{"compound": "tetragonal MnCuInAl(110)", "space_group": "P4mm, No. 99", "system": "6.3 Å film", "method": "DFT-PBE", "surface energy γ [J/m²]": 0.95}
{"compound": "hexagonal yttrium oxide(11-20)", "space_group": "P-3m1, No. 164", "system": "3.6 Å film", "measured": "Y2O3 (cubic, Ia-3): mean surface energy 1.66 J/m² (surface enthalpy)", "method": "RPBE", "surface energy γ [J/m²]": 1.05}
{"compound": "rhombohedral NiCu3(11-20)", "space_group": "R-3m, No. 166", "system": "4.9 Å film", "method": "DFT-r2SCAN", "remark": "doubtful: it includes the strain energy of another functional's geometry", "surface energy γ [J/m²]": 2.10}
{"compound": "tetragonal CaNiZnP2(100)", "space_group": "I-4m2, No. 119", "system": "7.7 Å film", "method": "DFT-r2SCAN", "surface energy γ [J/m²]": 0.87}